HSE06 on r2SCAN geometries predicts that an In atom (bonded to 6 O at 2.05 to 2.37 Å) in amorphous In-Ga-Zn-O (In:Ga:Zn = 2:1:3) (no defects, quench #6) (remark: such values missed their lab check, which had only other elements; a learned potential made the glass) has a quadrupole coupling C_Q of ¹¹⁵In of 270 MHz.

HSE06 on r2SCAN geometries predicts that an In atom (with a share of the trapped electrons; neighbours O at 2.10, 2.25, 2.26 and 2.44 Å; nearest metal In at 3.04 Å; 1.68 Å from the defect) at an O vacancy (charge 0; the missing O was bonded to 4 In; nearest metals In at 1.7 Å, In at 2.3 Å, In at 2.6 Å, In at 2.7 Å and Ga at 2.9 Å) in amorphous In-Ga oxide (In:Ga = 3:1) (remark: such values missed their lab check, which had only other elements; a learned potential made the glass; it may ionize in a larger cell; the sign means little, as η is near 1) has a quadrupole coupling C_Q of ¹¹⁵In of 229 MHz and a field-gradient asymmetry η of 0.86.

r²SCAN predicts that an In atom (with a share of the trapped electrons; neighbours O at 2.06, 2.20, 2.25, 2.26 and 2.42 Å; nearest metal In at 2.93 Å; 3.33 Å from the defect) at an O vacancy holding one H (charge -1; as H on metal; the missing O was bonded to 2 In and 1 Ga; nearest metals Ga at 1.9 Å, In at 2.3 Å, In at 2.3 Å, In at 3.3 Å and In at 3.5 Å) in amorphous In-Ga-Zn-O (In:Ga:Zn = 3:2:1) (remark: such values missed their lab check, which had only other elements; a learned potential made the glass; it may ionize in a larger cell; metals trap two of the electrons, and in HSE06 such forms are almost never as stable as charge +1) has a quadrupole coupling C_Q of ¹¹⁵In of -176 MHz and a field-gradient asymmetry η of 0.75.

HSE06 on r2SCAN geometries predicts that an In atom (with a share of the trapped electrons; neighbours O at 2.16, 2.24, 2.26 and 2.27 Å; nearest metal In at 2.87 Å; 1.71 Å from the defect) at an O vacancy with one H 2.6 Å away (charge -1; as H on metal; the missing O was bonded to 3 In; the metals nearest to the vacant site are In at 1.7 Å, In at 1.8 Å, In at 2.3 Å, In at 3.1 Å and Ga at 3.4 Å) in amorphous In-Ga-Zn-O (In:Ga:Zn = 2:1:1) (remark: such values missed their lab check, which had only other elements; a learned potential made the glass; it may ionize in a larger cell; metals trap two of the electrons, and in HSE06 such forms are almost never as stable as charge +1) has a quadrupole coupling C_Q of ¹¹⁵In of -276 MHz and a field-gradient asymmetry η of 0.21.